Computed values

LDA gives VCu$_3$Se$_2$Te$_2$ in R3m a directionally averaged hole effective mass (harmonic mean) of 0.538 m_0.

PET-OMat-S (machine-learned potential) gives GaZnCuIr in I-4m2 (+1.2% biaxial strain in the (001) plane) a V/N of 14 A^3/atom.